Relaxed structures from a DFT study of the aqueous cleavage of the Al-N bond of Al(OH)2(H2O)-NHAl(OH)2(H2O) (a cluster model of AlN) by HF2⁻; 3 further explicit waters

They can include metastable forms and fragments. Learned potentials proposed many of the starting structures.

An intermediate (2 Al, 2 F, 16 H, 1 N and 9 O atoms, charge -1, singlet), relaxed in B3LYP-D4 in a continuum of water:
30
pbc="F F F"
O 0.728 0.692 -4.008
Al 0.14 0.922 -2.377
O -1.373 1.842 -2.418
O 1.341 1.596 -1.256
N -0.379 -0.637 -1.441
Al -1.211 -0.596 0.403
O 0.086 -2.057 0.926
O 0.191 0.705 0.954
O -2.348 0.904 -0.211
F 1.973 -0.821 2.074
F -2.397 -1.834 -0.07
O 3.219 -0.274 -0.283
O -1.855 -0.424 2.113
O 0.039 -0.674 4.035
H 1.608 0.309 -4.12
H -1.366 2.784 -2.634
H 0.897 -1.704 1.413
H 1.688 2.489 -1.381
H -1.037 -1.176 -2.013
H -0.314 -2.72 1.51
H 0.658 1.167 0.203
H -2.065 1.399 -1.048
H -2.554 1.566 0.467
H 0.837 -0.747 3.472
H 2.599 0.384 -0.666
H 2.823 -0.498 0.589
H 0.917 0.268 1.477
H -2.591 -1.027 2.283
H -0.694 -0.585 3.366
H 0.436 -1.252 -1.361

The products' complex (2 Al, 2 F, 16 H, 1 N and 9 O atoms, charge -1, singlet), relaxed in B3LYP-D4 in a continuum of water:
30
pbc="F F F"
O 0.887 1.072 -1.797
Al -0.429 0.969 -0.595
O -2.132 1.308 -1.058
O -0.054 0.654 1.123
N -0.186 2.973 -0.232
Al 1.758 -2.594 1.25
O 0.281 -2.08 2.051
O 1.427 -2.414 -0.46
O -2.509 3.341 -2.775
F 3.095 -1.629 1.739
F 2.179 -4.199 1.661
O -0.691 -0.967 -1.023
O -2.13 -2.267 0.867
O 2.56 1.139 1.684
H 1.102 0.257 -2.268
H -2.646 0.548 -1.36
H -0.037 -0.274 1.421
H -1.753 3.312 -3.38
H -0.821 3.315 0.494
H 2.882 0.219 1.725
H 0.762 3.194 0.086
H -2.363 2.573 -2.154
H 1.596 1.027 1.467
H -0.359 3.549 -1.061
H 0.147 -1.507 -0.892
H 0.254 -2.089 3.017
H -1.272 -2.292 1.369
H -2.329 -3.19 0.65
H 2.134 -2.526 -1.109
H -1.352 -1.423 -0.439
